Calculated properties

- amorphous InGaZnO4 (cooled at 3 K/ps), O atom (bonded to 1 In, 2 Ga and 1 Zn; 3.13 Å from the defect) at an O vacancy (charge +2; the missing O was bonded to 3 In; nearest metals In at 2.2 Å, In at 2.3 Å, In at 2.4 Å, Zn at 2.8 Å and Ga at 3.4 Å): LAK on r2SCAN geometries (remark: such values missed their lab check; a learned potential made the glass; includes a lasting rearrangement of the glass) ¹⁷O C_Q -1.86 MHz